| crystal | case | functional | remark | O 1s XPS binding energy shift (initial-state approximation) referenced to the mean of all O sites in the defect-free film [eV] | O 1s binding energy shift in the initial-state approximation, relative to the same atom without the defect [eV] |
|---|---|---|---|---|---|
| amorphous InGaZnO4 (cooled at 270 K/ps) | O atom (bonded to 1 In and 3 Zn; 3.32 Å from the defect) at an O vacancy holding one H (charge -1; as H on metal; the missing O was bonded to 1 In, 1 Ga and 2 Zn; nearest metals Zn at 1.8 Å, In at 2.0 Å, Ga at 2.2 Å, Zn at 2.3 Å and In at 3.4 Å) | DFT-r2SCAN | not checked against measurements; a learned potential made the glass; it may ionize in a larger cell; metals trap two of the electrons, and in HSE06 such forms are almost never as stable as charge +1; includes a lasting rearrangement of the glass; without the cell's charged background, about 0.2 eV higher per unit of positive charge; with the core hole its sign may differ | -0.42 | -0.22 |